When rhombohedral BaTiF₆(11-20) contacted by tetragonal ZrH₂(101) is calculated with r2SCAN+rVV10 with HSE06 band edges (remark: this method failed a lab check: a barrier's change between two metals on one substrate), the electron barrier is 0.54 eV and the hole barrier is 6.10 eV.

When 1L-MoSe₂ contacted by NiSi₂(111) is calculated with r2SCAN+rVV10 with HSE06 band edges (remark: this method failed a lab check: a barrier's change between two contacts, against spectra), the electron barrier is 0.71 eV and the hole barrier is 1.095 eV.

When rhombohedral RbErO₂(0001) contacted by orthorhombic CaTi₂O₄(001) is calculated with r2SCAN+rVV10 with HSE06 band edges (remark: this method failed a lab check: a barrier's change between two metals on one substrate; 4f levels left out), the electron barrier is 4.40 eV and the hole barrier is 0.69 eV.

When the NbZn₃/InGaP₂(001) contact is calculated with r2SCAN with HSE06 band edges (remark: this method failed its lab check), the electron barrier is 0.73 eV and the hole barrier is 1.00 eV.

When SiO₂(001) (P4₃2₁2) contacted by hexagonal PtSn(10-10) is calculated with r2SCAN+rVV10 with HSE06 band edges (remark: this method failed a lab check: a barrier's change between two metals on one substrate), the electron barrier is 3.49 eV and the hole barrier is 4.10 eV.

When rhombohedral CuRhO₂(01-12) contacted by monoclinic TiO(20-1) is calculated with r2SCAN+rVV10 with HSE06 band edges (remark: this method failed a lab check: a barrier's change between two metals on one substrate), the electron barrier is 1.20 eV and the hole barrier is 1.09 eV.

When cubic In₂O₃(100) contacted by cubic HfN(100) is calculated with r2SCAN+rVV10 with HSE06 band edges (remark: this method failed a lab check: a barrier's change between two metals on one substrate), the electron barrier is -0.27 eV and the hole barrier is 2.87 eV.

When the ScNi/GaN(000-1) contact is calculated with r2SCAN with HSE06 band edges (remark: this method failed its lab check), the electron barrier is 0.24 eV and the hole barrier is 2.91 eV.

When the LaIr₅/ZnO(10-10) contact is calculated with r2SCAN with HSE06 band edges (remark: this method failed its lab check), the electron barrier is -0.13 eV and the hole barrier is 2.63 eV.

We ran r2SCAN+rVV10 with HSE06 band edges on tetragonal BaSrTi₂O₆(100) [perovskite (110)] contacted by cubic NbN(100) (remark: this method failed a lab check: a barrier's change between two metals on one substrate) and found that its electron barrier is 0.03 eV and its hole barrier is 3.28 eV.

When P63/mmc RhTe(10-11) on Pmn21 Cu2MgSiSe4(010) is calculated with r2SCAN+rVV10 with HSE06 band edges (remark: this method failed a lab check: a barrier's change between two metals on one substrate), the electron barrier is 1.23 eV and the hole barrier is 0.88 eV.

We ran r2SCAN with HSE06 band edges on MoRh3 on Ge(001) (remark: this method failed its lab check) and found that its electron barrier is 0.65 eV and its hole barrier is 0.01 eV.

When the TaAl₃/CdZnTe₂(001) contact is calculated with r2SCAN with HSE06 band edges (remark: this method failed its lab check), the electron barrier is 0.00 eV and the hole barrier is 1.48 eV.

We ran r2SCAN+rVV10 with HSE06 band edges on I4/mmm NbPd3(112) on F-43m BN(110) (remark: this method failed a lab check: a barrier's change between two metals on one substrate) and found that its electron barrier is 2.94 eV and its hole barrier is 2.85 eV.

We ran r2SCAN with HSE06 band edges on the TiCu₂Al/GaAs(100) contact (remark: this method failed its lab check) and found that its electron barrier is 0.26 eV and its hole barrier is 0.96 eV.

We ran r2SCAN with HSE06 band edges on LaZn on BP(001) (remark: this method failed its lab check) and found that its electron barrier is 0.73 eV and its hole barrier is 1.21 eV.

We ran r2SCAN with HSE06 band edges on the Mo₃Si/Si(100) contact, with interfacial Sb (remark: this method failed its lab check) and found that its electron barrier is 0.41 eV and its hole barrier is 0.71 eV.

When the Eu/In₂AsP(001) contact is calculated with r2SCAN with HSE06 band edges (remark: this method failed a lab check: a barrier's change between two contacts on one III–V crystal; this method failed a lab check: a barrier's change between two nitrides or other such compounds on Si or Ge), the electron barrier is -0.66 eV and the hole barrier is 1.41 eV.

We ran r2SCAN+rVV10 with HSE06 band edges on K(110) deposited on HfO₂(−111) (baddeleyite type) and found that its electron barrier is 0.68 eV.

We ran r2SCAN+rVV10 with HSE06 band edges on cubic Dy₂O₃(110) contacted by hexagonal Ti₂AlN(0001) (remark: this method failed a lab check: a barrier's change between two metals on one substrate; 4f levels left out) and found that its electron barrier is 1.07 eV and its hole barrier is 4.42 eV.

When As in place of Si at the interface of Ti3SiC2(0001) on 4H-SiC(0001) (3.05×10¹⁴ per cm²) is calculated with r²SCAN (remark: the cell has a built-in field; a lone dopant may differ; an idealized interface; this method failed its lab check on Si and Ge), the electron barrier is 0.54 eV and the hole barrier is 2.06 eV.

We ran r2SCAN with HSE06 band edges on the Gd₅Si₃/Si(111) contact (remark: 4f levels left out) and found that its electron barrier is 0.27 eV and its hole barrier is 0.85 eV.

We ran r2SCAN with HSE06 band edges on Ru on AlGaN2(000-1) (remark: this method failed its lab check) and found that its electron barrier is 2.27 eV and its hole barrier is 1.91 eV.

When hexagonal WSe₂(0001) contacted by orthorhombic NiGe(001) is calculated with r2SCAN+rVV10 with HSE06 band edges (remark: this method failed a lab check: a barrier's change between two metals on one substrate), the electron barrier is 0.57 eV and the hole barrier is 0.85 eV.